| formula | space group | theory | result |
|---|---|---|---|
| Na4TaO4Cl | C2/c | GGA-PBE | density 3.89 g/cm³; energy above competing phases -10 meV/atom; cohesive energy 4.78 eV/atom |
| Ta2PdSe | C2/m | r2SCAN meta-GGA | density 13.13 g/cm³; energy above competing phases 218 meV/atom; cohesive energy 5.98 eV/atom; states at Fermi level 0.48 per eV per atom |